First-principles data

bare TiN(100), ordered monolayer of the sulfonic acid C10H5F17O3S (R-SO3H → RSO3* + ½ H2, R = 1H,1H,2H,2H-perfluorodecyl), 3.74 molecules per nm², 2 per cell | optB88-vdW on rev-vdW-DF2 geometries (remark: not checked against measurements) | ΔE_rxn per molecule (vs uncoated surface + gas, negative if favourable): -4.07 eV
alpha-alumina [R-3c], defect pair of carbon incorporated on the aluminum sublattice and an oxygen monovacancy (C_{Al}–V_{O}), net magnetization 1 μB (q = +2), 0 μB (q = +1) | hybrid DFT (HSE06) (remark: one charge is never the lowest (negative U)) | E(2+/1+) - E_VBM: 2.72 eV | E_CBM - E(2+/1+): 5.40 eV
near-surface diffusion of C deeper into Si/Ti-terminated TiSi(210), axes b < c < a, 1.0 C atoms/nm², from its most stable site on the surface to that up to 2.15 Å deep | r2SCAN+rVV10 + harmonic transition-state theory on rescaled rev-vdW-DF2 geometries and vibrations (remark: not checked against measurements) | log₁₀ k (T = 200 °C, k in s⁻¹): 6.9 | log₁₀ k (T = 300 °C, k in s⁻¹): 8.0 | log₁₀ k (T = 400 °C, k in s⁻¹): 8.7
near-interface O vacancy complexed with 2 H atoms at a-SiO2/monolayer MoS2, distance from interface 1 into the amorphous SiO2: 1.8 Å | HSE06+D3(BJ) (remark: one site in one model; the passivant doesn't stay bonded at the defect) | total spin moment in charge state +4: 0.00 μ_B
α-calcium fluoride, bismuth incorporated on the calcium sublattice (Bi_{Ca}) | r2SCAN with HSE06 band edges (remark: a further charge may be stable; the carriers may be the host's own; a charge may not be stable) | most positive stable charge state: 3 e
2H-MoTe2 [P63/mmc], Au on Mo's site | r2SCAN+rVV10 | Q_Bader(Au), q = +1: -0.38 e | Q_Bader(Au), q = 0: -0.39 e | Q_Bader(Au), q = -1: -0.38 e
SiH2I2 adsorbed on the clean β-Si3N4(0001) surface, coverage 0.67 per nm², reacted: split into SiH2I (on N and Si) and I (on Si), 1 I-Si bond opened | HSE06-D3//r2SCAN+rVV10 (remark: not checked against measurements; the surface is metastable, as it has a lower form; other products may be lower) | energy of reactive adsorption from the gas phase, negative for exothermic adsorption: -4.31 eV
a-In–Ga–Zn–O with cation ratio In:Ga:Zn = 2:3:1, In atom (bonded to 6 O; to 5 O without the defect; 3.43 Å from the defect) at an O vacancy holding one H (charge +1; as H on metal; the missing O was bonded to 1 In, 2 Ga and 1 Zn; nearest metals Ga at 1.8 Å, Zn at 2.2 Å, In at 2.4 Å, Ga at 3.1 Å and Zn at 3.5 Å) | DFT (r2SCAN) (remark: not checked against measurements; a learned potential made the glass; includes a lasting rearrangement of the glass; without the cell's charged background, about 0.2 eV higher per unit of positive charge; with the core hole its sign may differ) | initial-state In 1s core-level binding energy shift relative to the In average in the defect-free film: 0.16 eV | initial-state In 1s core-level binding energy shift relative to the same atom in the defect-free structure: -0.02 eV
α-germanium, substitutional cadmium dopant (Cd_{Ge}), charge 0, S = 1, close to C₃ᵥ site symmetry, experimental lattice parameters | DD-PBE0 on HSE06 geometries (remark: probably depends on the cell's size; sensitive to the k-mesh) | total spin population on the Cd atoms: 0.13 electrons | total spin population on the Ge atoms: 1.87 electrons
a-In–Ga–Zn–O with cation ratio In:Ga:Zn = 1:2:1, In atom (with a share of the trapped electrons; neighbours O at 2.14, 2.22, 2.27, 2.42 and 2.45 Å; nearest metal Zn at 3.02 Å; 3.4 Å from the defect) at an O vacancy holding one H (charge -1; as H on metal; the missing O was bonded to 2 In, 1 Ga and 1 Zn; nearest metals Zn at 1.9 Å, In at 2.3 Å, In at 2.3 Å, Ga at 2.5 Å and In at 3.4 Å) | DFT (r2SCAN) (remark: not checked against measurements; a learned potential made the glass; it may ionize in a larger cell; metals trap two of the electrons, and in HSE06 such forms are almost never as stable as charge +1; without the cell's charged background, about 0.2 eV higher per unit of positive charge; with the core hole its sign may differ) | initial-state In 1s core-level binding energy shift relative to the In average in the defect-free film: -0.08 eV | initial-state In 1s core-level binding energy shift relative to the same atom in the defect-free structure: -0.22 eV
reaction Ir(Me-amd)(CO)2* → Ir(Me-amd)(CO)* + CO* on Ir(111) precovered with 1.9 Me-amd per nm², 1.61 nm² cell, Me-amd: N,N'-dimethylacetamidinate | r2SCAN+rVV10//rev-vdW-DF2 (remark: the same calculation in rev-vdW-DF2 missed its lab check on clean surfaces' barriers) | activation energy from the adsorbed reactant: 0.07 eV | TS energy vs. gas-phase reactant: -3.69 eV | transition-state energy relative to that on the clean surface, both referenced to the gas phase: 0.31 eV
Ta [Im-3m], randomly placed Mo atoms on Ta sites, 3.0 per 100 lattice sites, atoms at rest, averaged over directions | r2SCAN + Kubo-Greenwood on PBEsol geometries (remark: spin-orbit coupling, which is left out, would probably raise it) | residual (zero-temperature) resistivity: 2.5 μΩ-cm | residual resistivity per unit defect concentration: 0.83 μΩ cm per % of sites